When tetragonal PdMn4Ti5 in P4/mmm, #123 is calculated with r2SCAN, the intraband plasma frequency is 3.11 eV, the rms Fermi velocity ⟨v_F²⟩^(1/2) is 3.37 ×10⁵ m/s, the electrical resistivity times electron MFP is 18.4 ×10⁻¹⁶ Ω m², the minimum plasma frequency is 1.58 eV, the maximum plasma frequency is 3.64 eV and the product of bulk resistivity and mean free path (ρ_0λ) along the optimal axis is 13.4 ×10⁻¹⁶ Ω m².
When hexagonal AlIrTh in P-62m, #189 is calculated with r2SCAN, the intraband plasma frequency is 3.10 eV, the rms Fermi velocity ⟨v_F²⟩^(1/2) is 3.88 ×10⁵ m/s, the electrical resistivity times electron MFP is 20.7 ×10⁻¹⁶ Ω m², the minimum plasma frequency is 2.62 eV, the maximum plasma frequency is 3.88 eV and the product of bulk resistivity and mean free path (ρ_0λ) along the optimal axis is 13.3 ×10⁻¹⁶ Ω m².